Calculated properties

crystal; space group; case; functional; remark; result
SrMgPd2; R-3m; (11-20) face, thickness t = 4.5 Å; DFT-r2SCAN; -; density of states within about 0.2 eV of the Fermi level 0.506 states/eV per atom
PtNi3; R-3m; (11-20) face, thickness t = 5.2 Å; DFT (LDA); -; work function 4.8 eV
PdCu7; Fm-3m; Ni substituting for Pd, 1 in 4; DFT-HSE06; doubtful: it includes the strain energy of another functional's geometry; substitution energy 0.8 eV
CaZn7O8; P3m1; -; PBEsol+D3(BJ); -; "calculated widest gap near the Fermi level 0.997 eV; calculated gap between filled and empty levels 0.997 eV"
CsAcS2; R-3m; (11-20) surface, 8.9 Å film; HSEsol; -; calculated smallest direct gap 3.202 eV
In4NAs3; P-4m2; neutral missing indium atom (next to 2 N), 32-atom supercell; DFT-r2SCAN; -; largest shift of a host atom 0.410 Å
Hf5TiSi6; C2; -; SevenNet-0 (machine-learned potential); -; bulk modulus 155 GPa
AuSnAs; P3m1; (11-20) face, thickness t = 3.9 Å; DFT-r2SCAN; -; density of states within about 0.2 eV of the Fermi level 0.625 states/eV per atom
WPtAu; P4/nmm; (100) surface, 4.2 Å film; DFT-HSE06; doubtful; density of states within about 0.2 eV of the Fermi level 0.395 states/eV per atom
CaLa2Zn; P4mm; neutral missing lanthanum atom (13-fold site), 32-atom host supercell, chemical potentials taken from the elemental phases; vdW-DF-cx; doubtful: it includes the strain energy of another functional's geometry; defect formation energy 2.4 eV
TlSe-type InGaSe2; -; (100) face, thickness t = 4.1 Å; DFT (LDA); -; electron affinity 5.2 eV
MgCdZn2Se4; Pmm2; neutral antisite zinc on the cadmium sublattice, 32-atom host supercell, chemical potentials taken from the elemental phases; DFT (LDA); doubtful: it includes the strain energy of another functional's geometry; defect formation energy -0.1 eV
In2SnSe3; P2_1/m; cadmium substitutional on indium (7-fold site), 25% Cd-doped; optB88-vdW; -; calculated gap between filled and empty levels 0.000 eV
Ta3NbPt12; Fmm2; -; N12; doubtful: it includes the strain energy of another functional's geometry; energy of mixing from TaPt3 and NbPt3 in the Pmmn structure -0.163 meV/atom
Ca3Fe3Si2SbO14; P321; neutral Si vacancy, 46-atom cell; DFT-r2SCAN; "not the ground state; doubtful"; "net spin moment of the cell 26 μB; largest spin moment on one atom 3.907 μB"
YWN3; Pmc2_1; (010) face, thickness t = 5.9 Å; HISS; -; calculated band gap 2.8 eV